PET-OMAD-S (machine-learned potential) run on YGaScN3 (Cm) finished: heat of formation = -1.3 eV per atom
DFT (PBE) run on PdCu4Al4Sn (Cm) (remark: doubtful: it includes the strain energy of another functional's geometry) finished: heat of formation = -0.3 eV per atom
DFT (PBE) run on In3Ga3N4As2 (P3m1) (remark: doubtful: it includes the strain energy of another functional's geometry) finished: heat of formation = 0.1 eV per atom
r2SCAN meta-GGA run on LaRu3GeSi (P-6c2) (remark: doubtful: it includes the strain energy of another functional's geometry) finished: heat of formation = -0.6 eV per atom